First-principles data

GGA-PBEsol gives the LaNiGe2(001) surface (space group No. 62) (15.7 Å film) a γ_surf of 1.32 J m-2.